r²SCAN run on orthorhombic Hf3Ir3Co3AlIn2 (space group Imm2) finished: formation energy from the elements = -0.67 eV per atom
r2SCAN+D3(BJ) run on triclinic Sb4As2S3Se6 (space group P-1) finished: photon energy at which the absorption coefficient reaches 10 μm⁻¹ = 1.298 eV, optical reflectivity at a wavelength of 589 nm = 53.22 %, index of refraction n for 589 nm light = 4.929, extinction coefficient k at 589 nm = 2.645, index of refraction n for 193 nm light = 1.028, extinction coefficient k at 193 nm = 1.667
r²SCAN run on tetragonal Ta2MnCo intermetallic (space group P4/mmm) finished: length of lattice vector a = 4.327 Å, c = 3.055 Å
HSE06 run on corundum-type In2O3 (space group R-3c), (0001) surface, 9.7 Å film finished: average nearest-neighbor distance ⟨dNN⟩ = 2.073 Å, height difference between the highest and lowest nuclei in the film = 7.597 Å, shortest interatomic distance = 1.979 Å
OFR2 run on Ti3Al (space group I4/mmm) finished: DOS within ~0.4 eV of EF = 1.065 states/eV per atom
PBEsol run on tetragonal gadolinium iron silicide (GdFeSi) (space group P4/nmm) finished: length of lattice vector a = 3.989 Å, c = 6.555 Å; vs observed: a = 4.001, c = 6.798 Å (PbFCl type)
PBEsol run on rhombohedral calcium nickel oxide (CaNi4O8) (space group R-3m), gold on the nickel site (site 1 of 2), 1 out of 8 finished: energy of substitution = 3.75 eV
HSE06 run on alpha-GeSe (space group Pnma), copper on the germanium site, 1 out of 16 (remark: doubtful: it includes the strain energy of another functional's geometry) finished: energy of substitution = 0.59 eV
r2SCAN+rVV10 run on Ti3Al7 (space group C2/m), (110) surface, 11.2 Å film finished: work function φ = 4.08 eV
r²SCAN run on tetragonal cadmium cobalt oxide (CdCoO2) (space group P4/mmm) finished: total magnetic moment per atom = 0.75 μB/atom
MACE-MPA-0 (machine-learned potential) run on monoclinic magnesium zinc oxide (Mg5Zn3O8) (space group P2/m), neutral vacant oxygen site (site 2 of 4), 32-site supercell, all Δμ = 0 relative to the elemental phases finished: formation energy = 5.68 eV
r²SCAN run on cubic YScIrNi intermetallic (space group F-43m), neutral iridium-on-yttrium antisite defect, 32-site supercell, all Δμ = 0 relative to the elemental phases finished: formation energy = 1.92 eV